DFT results

AuSbS2 (space group C2/m), at 4 GPa; DFT-LDA; density of states at the Fermi level: 0.240 states/eV per atom
PtCo2GaAl2 (space group Cmmm); r2SCAN meta-GGA; density of states at the Fermi level: 0.295 states/eV per atom
Al5Co3Ni2 (space group Cmmm, orthorhombic); DFT (PBE); density of states at the Fermi level: 0.572 states/eV per atom
WMoO4 (space group Cmmm, orthorhombic), -0.75% uniaxial strain along [010]; r2SCAN meta-GGA; density of states at the Fermi level: 0.287 states/eV per atom; strain energy: 1.314 meV per atom; uniaxial stress (+ tensile, − compressive): -4.965 GPa
Fe (space group Fm-3m); LAK (remark: doubtful); density of states at the Fermi level: 1.675 states/eV per atom; average vF: 3.606 10⁵ m/s
ZrMnCoAl (space group F-43m, cubic); DFT (PBE); density of states at the Fermi level: 1.322 states/eV per atom; average vF: 1.374 10⁵ m/s; spin polarisation near the Fermi level: -93.27 %; maximum atom-resolved spin moment: 0.942 Bohr magnetons
PbSiCSn (space group P3m1, trigonal); DFT (PBEsol); density of states at the Fermi level: 0.311 states/eV per atom
VS2 (space group P-3m1, trigonal), +2.4% biaxial strain in the (0001) plane; DFT-LDA; density of states at the Fermi level: 0.851 states/eV per atom; average vF: 2.939 10⁵ m/s; average of the two in-plane principal stresses (tension taken as positive): 5.222 GPa
CoP6Te2 (space group P-62m); DFT (PBEsol) (remark: doubtful); density of states at the Fermi level: 0.597 states/eV per atom
rock salt ZrC; WC; density of states at the Fermi level: 0.155 states/eV per atom; average vF: 5.347 10⁵ m/s
InZnH3 (space group Pm-3m, cubic); DFT (PBE); density of states at the Fermi level: 0.157 states/eV per atom
PtNi3GeSi3 (space group Pm, monoclinic); DFT-LDA; density of states at the Fermi level: 0.317 states/eV per atom
EuYN2 (space group P-6m2), at 5 GPa; revTPSS; density of states at the Fermi level: 0.981 states/eV per atom; average vF: 1.228 10⁵ m/s; spin polarisation near the Fermi level: 100 %; maximum atom-resolved spin moment: 5.996 Bohr magnetons
Mo2IrCu (space group Pmm2, orthorhombic), at 8 GPa; LAK; density of states at the Fermi level: 0.621 states/eV per atom; average vF: 4.454 10⁵ m/s
Ag2Ga (space group P-62m); DFT (PBEsol) (remark: doubtful); density of states at the Fermi level: 0.351 states/eV per atom
Pt2IrNiSi4 (space group Pm); DFT-LDA; density of states at the Fermi level: 0.245 states/eV per atom